Simulation summary

perovskite CaTiO3 with 1 Y for Ca and 1 Al for Ti in 8 formula units, one quasi-random cell, stress-free by HSE06 on r2SCAN+rVV10 geometries (remark: not checked against measurements) => relative energy ΔE referenced to 0.875 perovskite CaTiO₃ and 0.125 perovskite YAlO₃ 23.5 meV per formula unit